r2SCAN gives a Re substitutional on Mo in tetragonal Pt₃Mo (space group No. 123) (1 of 9 replaced) a density of states within about 0.4 eV of the Fermi level of 0.767 states/eV per atom.

rev-vdW-DF2 gives rhombohedral BiLa₂S (space group No. 166) a density of states within about 0.4 eV of the Fermi level of 0.418 states/eV per atom.

MS-PBEl predicts that an Al substitutional on Ni in rhombohedral Ni₃Mg₂B (space group No. 166) (1 of 12 replaced) has a density of states within about 0.4 eV of the Fermi level of 0.389 states/eV per atom.

PBEsol gives tetragonal Ga₂NiRh₃ (space group No. 123) a density of states within about 0.4 eV of the Fermi level of 0.828 states/eV per atom, a spin polarisation near the Fermi level of -40.71 % and a largest spin moment on one atom of 0.825 μB.

HSE06 predicts that Ti2FeRh2CuAl2 (space group P-4m2) has a density of states within about 0.4 eV of the Fermi level of 0.265 states/eV per atom.

PBEsol predicts that a Re substitutional on Mo (next to 2 Mo and 6 Ta) in trigonal Mo₂Ta (space group No. 164) (1 of 24 replaced) has a density of states within about 0.4 eV of the Fermi level of 0.542 states/eV per atom.

PBEsol gives Si2CGe (space group Cmm2) a density of states within about 0.4 eV of the Fermi level of 0.082 states/eV per atom.

BEEF-vdW predicts that a neutral Sc-on-Pd antisite defect (14-fold site) in tetragonal Pd₄RhSc₅ (space group No. 123) (40-atom host supercell) has a density of states within about 0.4 eV of the Fermi level of 0.802 states/eV per atom.

WC predicts that W4Mo3 (space group C2/m) has a density of states within about 0.4 eV of the Fermi level of 0.552 states/eV per atom.

HLE17 predicts that a neutral Mg-on-Pt antisite defect in orthorhombic Bi₃Pt₂Mg₈ (space group No. 65) (26-atom host supercell) has a density of states within about 0.4 eV of the Fermi level of 0.361 states/eV per atom.

PBEsol predicts that a Co substitutional on Pd (12-fold site) in tetragonal HgPd₅As (space group No. 123) (1 of 20 replaced) has a density of states within about 0.4 eV of the Fermi level of 0.501 states/eV per atom, a spin polarisation near the Fermi level of -25.50 %, a net spin moment of the cell of 2.041 μB and a largest spin moment on one atom of 1.919 μB.

MS-B86bl gives a neutral Ir vacancy (site 2 of 2) in orthorhombic RhIr₄Y₂B₄ (space group No. 69) (33-atom host supercell) a density of states within about 0.4 eV of the Fermi level of 0.241 states/eV per atom.

r2SCAN gives a neutral Ge vacancy (site 1 of 2) in tetragonal ordered Y₄Ge₂.₅Sn₀.₅ (space group No. 82) (28-atom host supercell) a density of states within about 0.4 eV of the Fermi level of 0.575 states/eV per atom.

rVV10 gives monoclinic Al₅Co₂Rh₂Ru (space group No. 8) a density of states within about 0.4 eV of the Fermi level of 0.243 states/eV per atom.

OFR2 gives V6FeIr (space group Pm-3) a density of states within about 0.4 eV of the Fermi level of 0.774 states/eV per atom.

PBEsol predicts that tetragonal BiSr₂F₂ (space group No. 139) has a density of states within about 0.4 eV of the Fermi level of 0.156 states/eV per atom.